- Sr3IrCr2O9 (space group C2/c): PBE+U lattice parameter a 5.617 Å, unit-cell edge length b 9.736 Å, unit-cell edge length c 13.90 Å, conventional unit cell angle β 92.20 °
- ordered Sc0.75Ga0.25N (space group R-3m), -2.4% biaxial strain in the (0001) plane: PBEsol lattice parameter a 3.062 Å, unit-cell edge length c 30.60 Å, volumetric mass density 5.226 g/cm^3, avg. NN distance rNN 2.170 Å, distance from scandium to the closest atom in its first coordination shell 2.187 Å, maximum distance from Sc to its first-shell neighbors 2.203 Å
- ordered Ga0.75Al0.25Te0.125Se0.875 (space group P3m1), at 8 GPa: r2SCAN+D3(BJ) lattice parameter a 3.652 Å, unit-cell edge length c 30.01 Å, volumetric mass density 5.523 g/cm^3, avg. NN distance rNN 2.397 Å, distance from selenium to the closest atom in its first coordination shell 2.386 Å, maximum distance from Se to its first-shell neighbors 2.414 Å
- ordered Zr0.75Ti0.25O2 (space group Amm2): PBEsol lattice parameter a 3.541 Å, unit-cell edge length b 7.062 Å, unit-cell edge length c 10.35 Å, volumetric mass density 5.767 g/cm^3, avg. NN distance rNN 2.008 Å
- KLaH2 (space group P-3m1): PBEsol lattice parameter a 3.588 Å, unit-cell edge length c 6.958 Å, volumetric mass density 3.852 g/cm^3, avg. NN distance rNN 2.618 Å
- ordered CuInS1.5Se0.5 (space group C2), -1.5% biaxial strain in the (001) plane: PBEsol lattice parameter a 12.30 Å, unit-cell edge length b 5.470 Å, unit-cell edge length c 5.643 Å, volumetric mass density 5.187 g/cm^3, avg. NN distance rNN 2.336 Å, distance from copper to the closest atom in its first coordination shell 2.260 Å
- Zr4CoP (space group P4/mcc): PBE lattice parameter a 6.414 Å, unit-cell edge length c 5.416 Å
- LiMgPt4 (space group P-6), +2.4% biaxial strain in the (0001) plane: PBEsol lattice parameter a 4.854 Å, unit-cell edge length c 4.447 Å, volumetric mass density 14.85 g/cm^3, avg. NN distance rNN 2.744 Å, distance from magnesium to the closest atom in its first coordination shell 2.760 Å, maximum distance from Mg to its first-shell neighbors 2.802 Å
- WTi2V2C5 (space group R3m), +1.6% biaxial strain in the (0001) plane: PBE lattice parameter a 3.069 Å, unit-cell edge length c 36.70 Å, volumetric mass density 7.347 g/cm^3, avg. NN distance rNN 2.143 Å, distance from carbon to the closest atom in its first coordination shell 2.091 Å, maximum distance from C to its first-shell neighbors 2.187 Å
- ordered Hf0.6Zr0.4C (space group C2/m), +0.8% uniaxial strain along [001]: PBE lattice parameter a 10.96 Å, unit-cell edge length b 3.300 Å, unit-cell edge length c 8.156 Å, volumetric mass density 10.09 g/cm^3, avg. NN distance rNN 2.332 Å, distance from carbon to the closest atom in its first coordination shell 2.328 Å
- KFeSe2 (space group C2/c): r2SCAN lattice parameter a 7.359 Å, unit-cell edge length b 11.78 Å, unit-cell edge length c 5.665 Å, volumetric mass density 3.734 g/cm^3, avg. NN distance rNN 2.624 Å, conventional unit cell angle β 113.6 °
- BaGd2FeSe5 (space group I4/mcm): PBE+U lattice parameter a 8.091 Å, unit-cell edge length c 14.11 Å
- In6Te3SeS2, ultrathin sheet: PBE lattice parameter a 4.187 Å, unit-cell edge length b 21.62 Å, avg. NN distance rNN 2.694 Å, geometric thickness (center to center of the outermost atoms) 5.887 Å
- VO2(R), at 2.5 GPa: r2SCAN lattice parameter a 4.554 Å, unit-cell edge length c 2.765 Å, volumetric mass density 4.802 g/cm^3, avg. NN distance rNN 1.899 Å, distance from vanadium to the closest atom in its first coordination shell 1.899 Å, maximum distance from V to its first-shell neighbors 1.919 Å [measured: VO2 (rutile type, P42/mnm) at ambient pressure: a = 4.55, c = 2.87 Å; VO2 (tetragonal, P42/mnm) at ambient pressure: density 4.65 g/cm³ (theoretical density)]
- ZrSiC2 (space group P3m1), +1% biaxial strain in the (0001) plane: PBEsol lattice parameter a 3.347 Å, unit-cell edge length c 10.97 Å, volumetric mass density 4.472 g/cm^3, avg. NN distance rNN 1.982 Å, distance from zirconium to the closest atom in its first coordination shell 2.106 Å, maximum distance from Zr to its first-shell neighbors 2.247 Å
- ordered MoTiSi1.5Ge0.5 (space group Pm), +0.5% biaxial strain in the (001) plane: PBEsol lattice parameter a 5.134 Å, unit-cell edge length b 2.966 Å, unit-cell edge length c 7.824 Å, volumetric mass density 6.196 g/cm^3, avg. NN distance rNN 2.561 Å, distance from germanium to the closest atom in its first coordination shell 2.593 Å